Calculated properties

Formula	Space group	System	Functional	Remark	Formation energy [eV per atom]
Sn2Zr3Se8	C2/m, No. 12	-	r2SCAN-L	doubtful: it includes the strain energy of another functional's geometry	-1.1
TaAu2Cu	P4mm, No. 99	-	r2SCAN+SOC	doubtful: it includes the strain energy of another functional's geometry	0.0
MgSnGe2O6	R3	sheet, 1 layer	r2SCAN+rVV10	-	-1.9
ordered AgCl0.5Br0.5	Fmm2, No. 42	-	LAK	doubtful: it includes the strain energy of another functional's geometry	-0.7